Computed values

With revPBE, we obtain for the (11-20) facet of delta-WN (8.6 Å film) a computed bandgap energy of 0.0 eV.
With r2SCAN meta-GGA, we obtain for the (100) facet of tetragonal ThOS (P4/nmm) (3.9 Å film) a CBM depth below vacuum of 3.1 eV.